Calculated properties

## Co2NiPd in P4/nmm
PET-OMat-S (machine-learned potential) results
heat of formation: 0.04 eV per atom

## ordered Cd0.75Hg0.25Te in Pm-3m
rMS-RPBEl results
heat of formation: -0.21 eV per atom

## Ba3ScAlO6 in Cmcm
DFT (r2SCAN) results
heat of formation: -3.23 eV per atom

## TaNbSe8 in P422
AM05 results
heat of formation: -0.55 eV per atom

## MgAl2GeN4 in I-42m
DFT (LDA) results
heat of formation: -1.28 eV per atom

## Mn2IrCo2PdAl2 in Imma
DFT-PBEsol results
heat of formation: -0.39 eV per atom

## MoPt3 in R-3m
hybrid DFT (HSE06) results
heat of formation: -0.20 eV per atom

## Fe3Al5 in P4/mmm
DFT (LDA) results
heat of formation: -0.45 eV per atom